{"formula": "Nb8TaTi2", "sg": "C2/m", "xc": "HSE", "DOS near E_F (about ±0.4 eV) [states/eV per atom]": 1.192}